the fourth intermediate in the aqueous cleavage of the Ge-N bond of GeF3-NH2 (a cluster model of the oxidised surface of a nitride of Ge) by HF2⁻, 3 further explicit waters, etchant at 1 mol/L, associative path; at this point: adduct by B3LYP-D4/C-PCM -> Ge-N distance (bond to the leaving group) 2.020 Å, Ge-O distance (new bond) 1.892 Å, angle between the new bond and the bond to the leaving group 93 degrees
the third intermediate in the aqueous cleavage of the Ge-N bond of GeF3-NH2 (a cluster model of the oxidised surface of a nitride of Ge) by HF, 3 further explicit waters, etchant at 1 mol/L, associative path; at this point: adduct by B3LYP-D4/C-PCM -> Ge-N distance (bond to the leaving group) 2.007 Å, Ge-O distance (new bond) 1.981 Å, angle between the new bond and the bond to the leaving group 88 degrees